Sr₂SnSe₃ [No. 164] by r2SCAN meta-GGA => harmonic mean of the directional hole effective masses 0.500 m_0